Calculations on Bi substituting for Se (site 2 of 3) in trigonal ordered NbWS2.5Se1.5 (P3m1) (1 in 9) with PBE+D3(BJ) yield a cell parameter a of 3.246 Å, a cell length c of 25.12 Å, an average of the 3 shortest interatomic distances from the doping site of 3.037 Å and a change in cell volume per atom of 0.859 %.

Calculations on rhombohedral Al2O3 (R3m) with DFT-r2SCAN yield a theoretical widest gap in the density of states around EF of 5.065 eV and a theoretical HOMO-LUMO gap of 5.065 eV. In the lab, Al2O3 (phase not stated) shows a band gap of 8.8 eV (approximate).

With DFT-PBEsol, we obtain for a neutral Zn-on-Na antisite (9-fold site) in Na2Zn2AsSb (P4mm) (24-atom cell, from the pure elements) a formation energy E_f of 1.92 eV.

With DFT-PBEsol, we obtain for rhombohedral RuCu(10-10) surface (R-3m) (3.8 Å film) a mean nearest-neighbour (NN) spacing of 2.459 Å, a slab thickness d between the centres of the outermost atoms of 3.183 Å and a shortest nearest-neighbor distance of 2.399 Å.